HSE06-D3(BJ)//r2SCAN+rVV10 predicts that the reaction Si-H* + Ru(cymene)(chd) → Si-Ru(cymene)(chd·H)* (Ru(cymene)(chd) = (1,3-cyclohexadiene)(p-cymene)ruthenium) on dimerized Si(100)-(2×1) surface saturated with one H atom per dimer atom (1.18 nm² cell) (remark: r2SCAN+rVV10 missed its lab check on barriers; a lower path may exist; crowded by its periodic images; the saddle covers only part of the step) has an activation barrier (from the adsorbed state) of 1.62 eV. HSE06 on r2SCAN geometries gives a Ga atom (bonded to 4 O; 3.11 Å from the defect) at an O vacancy holding two H (charge +2; as one H on metal and a hydroxyl; the missing O was bonded to 3 In and 1 Zn; nearest metals Zn at 1.7 Å, In at 2.2 Å, In at 2.3 Å, In at 2.5 Å and Zn at 3.0 Å) in a-InGaZnO₄ (remark: such values missed their lab check; a learned potential made the glass) a quadrupole coupling C_Q of ⁷¹Ga of -19.3 MHz. ωB97M-V//r2SCAN+rVV10 predicts that the reaction [C5H13O2Si]* + HfCl4 → Cl* + [C5H13O2Si]HfCl3* at a full inhibitor layer of trimethoxy(propyl)silane (bound by Si(nPr)(OMe)3 + H* → SiC5H13O2* + CH4O; 2.3 per nm²) on hydroxylated monoclinic ZrO₂ (1̄11) surface with a bridging OH density of 4.5 nm⁻² (1.33 nm² cell) (remark: not checked against measurements; in the adsorbed product the ligand only bridges to the surface; other bonds change too) has a reaction energy (from the separated reactants to the adsorbed products) of -0.41 eV. LAK on r2SCAN geometries gives an O atom (neighbours Ga at 1.90 Å (which has 4 O), Zn at 1.97 Å (3 O), Zn at 2.05 Å (4 O), Zn at 2.13 Å (4 O); 3.48 Å from the defect) at interstitial H (charge -1; as H on metal; nearest metals Zn at 1.7 Å, Zn at 1.9 Å, Zn at 2.3 Å, Zn at 2.8 Å and Zn at 3.0 Å) in amorphous GaZnO_x (Ga/Zn = 1/1) (remark: such values missed their lab check; a learned potential made the glass; usually not the lowest form at this charge; includes a lasting rearrangement of the glass) a quadrupole coupling C_Q of ¹⁷O of 1.86 MHz and a field-gradient asymmetry η of 0.67. r2SCAN+rVV10//rev-vdW-DF2 predicts that the loss of one Cl atom from adsorbed AlH₂Cl to the Al/Ir-terminated IrAl(110) surface, leaving AlH₂* and Cl* (remark: this method puts whole depositions too far uphill; a bond is so stretched that an adsorbate may be little more than its pieces) has a reaction energy (each species adsorbed separately) of 0.98 eV. ωB97X-D3(BJ) gives gaseous Hf(OMe)4(NCMe) (name: (acetonitrile)tetramethoxohafnium) a shortest Hf-O distance (center to ligand) of 1.937 Å, a longest Hf-O distance (center to ligand) of 1.973 Å, a Hf-N distance of 2.478 Å, a smallest N-Hf-O angle of 78 degrees, a largest N-Hf-O angle of 177 degrees and a smallest O-Hf-O angle of 99 degrees. r2SCAN+rVV10//rev-vdW-DF2 predicts that the reaction Zr(cyclo[CCHCHCHCH])* → Zr* + cyclo[CCHCHCHCH]* on Si-terminated ZrSi2(021) (axes c < a < b) (remark: the same calculation in rev-vdW-DF2 missed its lab check) has an activation barrier from the adsorbed reactant of 2.50 eV. DFT-r2SCAN gives an O atom (bonded to 4 Zn; to 5 Zn without the defect; 1.77 Å from the defect) at an O vacancy holding two H (charge +2; as one H on metal and a hydroxyl; the missing O was bonded to 2 In and 2 Zn; nearest metals Zn at 1.8 Å, Zn at 2.3 Å, In at 2.5 Å, In at 2.6 Å and Zn at 2.8 Å) in amorphous InZnO_x (In/Zn = 1/3) (remark: such values missed their lab check; a learned potential made the glass) a quadrupole coupling C_Q of ¹⁷O of -3.27 MHz and a field-gradient asymmetry η of 0.76. scalar-relativistic r2SCAN predicts that the silicon–krypton neutral-atom pair in isolation (lowest electronic state found, the interaction energy over the bare nuclei's repulsion) (remark: not checked against measurements) has a screening function (1.8 Å apart) of 0.00116, a screening function (2 Å apart) of 0.000566, a screening function (2.2 Å apart) of 0.000256, a screening function (2.4 Å apart) of 9.62e-05, a screening function (2.6 Å apart) of 1.71e-05 and a screening function (2.8 Å apart) of -1.91e-05. DFT (LDA) gives wurtzite Al₀.₇₅Sc₀.₂₅N doped with 8.33% Ga on the cation sites (stress-free, one quasi-random Al32Sc12Ga4N48 cell, uniform polarization reversal through the layered hexagonal structure) a spontaneous polarization (half the charge switched along c) of 118.4 μC/cm². RPBE on r2SCAN+rVV10 geometries predicts that a capacitor at V = 0 (film: wurtzite Al₀.₆₇Sc₀.₃₃N (0001), both electrodes: TiN (111) with Ti termination) (6 cation planes thick, ordered alloy with zigzag chains of the rarer cation, rock-salt TiN strained to fit the film, abrupt single-domain model) (remark: the same calculation in r2SCAN+rVV10 missed its lab check; the electrode is strained by up to 5.6%; the film is so thin that its interfaces distort its middle; includes any change in the interface's bonding) has a change in the electron barrier on polarization switching (pointing away from the electrode minus toward it) of -1.30 eV. r2SCAN+rVV10 predicts that wz-AlN:Zn,Si with 8.33% Zn and 8.33% Si as percentages of all cation sites ((0001) film at +2% biaxial strain, one quasi-random Al40Zn4Si4N48 cell) has a mean Born effective charge of Al (perpendicular to c) of 2.57 e, a mean Born effective charge of Al (along c) of 2.73 e, a mean Born effective charge of Zn (perpendicular to c) of 1.79 e, a mean Born effective charge of Zn (along c) of 1.91 e, a mean Born effective charge of Si (perpendicular to c) of 3.08 e and a mean Born effective charge of Si (along c) of 3.35 e. rev-vdW-DF2 gives atomic fluorine adsorbed on molybdenum (110) with oxygen preadsorbed at 10.7 atoms/nm² (1.12 nm² cell) (remark: the layer has a lower arrangement that the search missed) a net Bader charge on the adsorbate of -0.66 e, a work function change on adsorption of 0.08 eV and a highest harmonic wavenumber of the adsorbate of 403 cm-1. DFT-PBEsol predicts that tetragonal (P42/nmc) Hf0.5Zr0.5O2 with Ga on 6.25% of the cation sites and compensating vacancies on 1.56% of the O sites (clamped to the polar phase's (001) plane at -1% biaxial strain, in its own lowest orientation, one quasi-random Hf15Zr15Ga2O63 cell) (remark: not checked against measurements) has a shortest edge of the pseudocubic cell of 4.973 Å, a middle edge of the pseudocubic cell of 5.068 Å and a longest edge of the pseudocubic cell of 5.183 Å. r2SCAN+rVV10//rev-vdW-DF2 gives the elementary step CO₂* → CO* + O* on the Ru/Si-terminated (110) surface of RuSi in the CsCl structure type (remark: not checked against measurements) a reaction energy (each species adsorbed separately) of -1.20 eV. rev-vdW-DF2//r2SCAN+rVV10 gives the clean C(100)-(2×1) surface of diamond, with symmetric dimers, after uptake of 23.7 H atoms/nm² (1.01 nm² cell) (remark: a rebuilt layer, which a real surface needn't reach; r2SCAN+rVV10 missed its lab check on level shifts; r2SCAN+rVV10's magnetism here may be an artefact) a shift of the vacuum level from the unmodified surface (against the potential deep in the slab) of -2.79 eV. HSE06 on r2SCAN+rVV10 geometries predicts that Ga/Ta co-substituted Pca2₁ ZrO₂ (Ga on 6.25% of cation sites, Ta on 6.25% of cation sites) (stress-free, one quasi-random Zr28Ga2Ta2O64 cell, uniform polarization reversal with oxygen crossing the cation planes, through Pbcm) (remark: not checked against measurements) has a switching barrier of 158.7 meV per formula unit. B2GP-PLYP-D3(BJ)//ωB97X-D3(BJ) gives the gas-phase ion-pair formation e⁻ + Se(NMe2)(OH) → Se(OH)⁻ + NMe2⁺ + e⁻ (remark: not checked against measurements; a ground state's spin is unsure; the ion is taken intact, though it has a lower isomer) a thermochemical threshold energy at 0 K of 9.36 eV. r2SCAN+rVV10//rev-vdW-DF2 predicts that Ru(C₂H₄)Cl₃ adspecies on the Al termination of RuAl(100) (remark: the same calculation in rev-vdW-DF2 missed its lab check; the program warned about an electronic state) has a formation energy (against Ru(s), CH4(g), HCl(g) and H2(g)) of -2.69 eV. B2GP-PLYP-D3(BJ)//ωB97X-D3(BJ) gives gaseous TaFCl⁺ (triplet, cation of: chlorofluorotantalum) (remark: the singlet is spin-contaminated, so the true gap is probably about twice this) an electronic energy of the singlet relative to the triplet of 0.20 eV. r2SCAN ΔSCF on r2SCAN+rVV10 geometries gives a C atom (in C4CrO4; bonded to O and Cr; one of 3 alike) of reacted Cr(CO)6 (split into C4CrO4 (on Ir) and 2 × CO (on Ir)) on bare Ir(111) (coverage 0.98 per nm²) (remark: its lab check passed, but had no case like this; other products may be lower) a core-level C 1s binding energy (from the Fermi level, calibrated to one measured line) of 285.31 eV. DFT-HSE06 gives P on B's site in BN (F-43m) (remark: a charge may not be stable) an emission width at 300 K (hole capture at charge +1) of 0.94 eV. r2SCAN-D4//ωB97X-D3(BJ) predicts that the gas-phase dissociative electron attachment e⁻ + SnCp2 → SnCp⁻ (rearranged) + Cp (remark: not checked against measurements) has a thermochemical threshold energy at 0 K of 1.68 eV. PBE0-D3(BJ)//ωB97X-D3(BJ) gives the gas-phase ion-pair formation e⁻ + ReI → Re⁺ + I⁻ + e⁻ (remark: not checked against measurements; a ground state's spin is unsure) a thermochemical threshold energy at 0 K of 6.84 eV. LC-ωPBE-D3(BJ)/SMD//B3LYP-D4 gives the aqueous cleavage of the Si-N bond of Si(NH2)2(OH)-NHSiH3 (a cluster model of silicon nitride) by OH⁻ (no further explicit waters, etchant at 1 mol/L, associative path) (remark: this method missed its lab check; with so few waters the separated reactants lie too high, so the etchant seems too reactive) a Gibbs energy of the reactant complex relative to the separated reactants (25 °C) of -26.1 kJ/mol, a Gibbs energy of the first transition state relative to the separated reactants (Si-O forms and H transfer, 25 °C) of 38.5 kJ/mol, a Gibbs energy of the intermediate relative to the separated reactants (adduct, 25 °C) of -4.1 kJ/mol, a Gibbs energy of the second transition state relative to the separated reactants (Si-N breaks and H transfer, 25 °C) of 51.5 kJ/mol and a Gibbs energy of the product complex relative to the separated reactants (25 °C) of -36.8 kJ/mol. CCSD(T)//ωB97X-D3(BJ) gives the gas-phase dissociative electron attachment e⁻ + GeH(OMe)2 → Ge(OMe)2⁻ + H (remark: not checked against measurements) a thermochemical threshold energy at 0 K of 0.86 eV. one-shot HSE06 on r2SCAN+rVV10 orbitals and geometries gives an unsupported 3-cation-layer (001) slab cleaved from ferroelectric o-HfO₂ (Pca21) (polar axis c, with 1 × (F⁻ added on the positive face and O replaced by F on the negative face) per 26 Å² cell) (remark: not checked against measurements; the k-mesh can miss a band edge) an electron affinity (from the bulk band edge, polarization's positive face) of 1.39 eV and an electron affinity (from the bulk band edge, polarization's negative face) of 2.76 eV. DFT-HSE06 predicts that the point defect Cd_C in 3C-SiC (with the pure elements as reservoirs) (remark: not checked against measurements) has a formation energy with Fermi level at valence band top (charge +4) of 5.04 eV, a formation energy with Fermi level at valence band top (charge +3) of 5.64 eV and a formation energy with Fermi level at valence band top (charge 0) of 10.09 eV. rev-vdW-DF2 gives Ta₃I₇ (#64) (remark: not checked against measurements) a harmonic enthalpy of formation at 298 K (from solid Ta and I2 gas at 1 bar) of -0.724 eV/atom. r2SCAN+rVV10 predicts that the reaction Ru(chd)(CO)3 → Ru(chd)(CO)2* + CO (Ru(chd)(CO)3 = tricarbonyl(1,3-cyclohexadiene)ruthenium) on amorphous Ta₂O₅ with 4.7 OH/nm² (1.27 nm² cell) (remark: not checked against measurements; one patch of a glass that a learned potential made; the slab has a lower form) has a reaction energy (from the separated reactants to the adsorbed products) of 0.19 eV, a reaction energy (from the separated reactants to the separated products) of 0.41 eV and a desorption energy of the gaseous product of 0.22 eV. DLPNO-CCSD(T)/CBS//B3LYP-D4 plus ωB97M-V/SMD solvation predicts that Si–O bond cleavage in SiH₃-OH by HF with H₃O⁺ in aqueous solution (3 further explicit waters, etchant at 1 mol/L, its parts already together, associative path) (remark: this method missed its lab check) has a Gibbs energy of the reactant complex relative to the separated reactants (25 °C) of 20.7 kJ/mol, a Gibbs energy of the first transition state relative to the separated reactants (Si-F forms and 3 H transfers, 25 °C) of 51.7 kJ/mol, a Gibbs energy of the intermediate relative to the separated reactants (adduct, 25 °C) of 3.8 kJ/mol, a Gibbs energy of the second transition state relative to the separated reactants (Si-O breaks and H transfer, 25 °C) of 7.4 kJ/mol and a Gibbs energy of the product complex relative to the separated reactants (25 °C) of -2.4 kJ/mol. DFT-HSE06 gives the V_Si–B_Si pair in zinc blende SiGe (an ordered alloy, charge 0, spin 1/2, about Cs symmetry, nucleus: Si with 4 Ge at 2.40 to 2.41 Å, 6.11 Å from the atom with the most spin, mean of 2 alike) (remark: the isotropic part lacks core polarization) an isotropic ²⁹Si hyperfine coupling a of -11.0 MHz and an axial ²⁹Si hyperfine coupling b (A∥ = a + 2b) of -2.37 MHz.